- Ni diffusion along the Σ5 (310)[001] symmetric tilt grain boundary in fcc Al: RPBE (remark: the same calculation in r2SCAN missed its lab check) migration barrier of the Ni_Al–V_Al complex in the [001] direction 0.85 eV, migration barrier of the Ni_Al–V_Al complex in the [1$\bar{3}$0] direction 1.02 eV, activation energy for migration of the Ni interstitial or interstitialcy along [001] 0.81 eV, activation energy for migration of the Ni interstitial or interstitialcy along [1$\bar{3}$0] 1.34 eV